{"compound": "Ba₂AuSn", "space_group": "P2₁/m", "method": "r2SCAN", "n(Ba 5p) per atom summed over filled states": 6.0, "Ba 5p-band center vs. EF (occupied states) [eV]": -14.15, "n(Au 5d) per atom summed over filled states": 9.8, "Au 5d-band center vs. EF (occupied states) [eV]": -4.36, "n(Sn 5s) per atom summed over filled states": 1.7, "Sn 5s-band center vs. EF (occupied states) [eV]": -6.88}
{"compound": "AmZn5", "space_group": "P6/mmm", "method": "r2SCAN", "net magnetic moment μ [μB per atom]": 0.00}
{"compound": "La₁₂Co₅Sb", "space_group": "Immm", "method": "r2SCAN", "atomic volume [Å^3/atom]": 28.2}
{"compound": "SrAgAl₂", "space_group": "Cmcm", "method": "r2SCAN", "product of resistivity and electron mean free path along the least favourable axis [×10⁻¹⁶ Ω m²]": 21.2}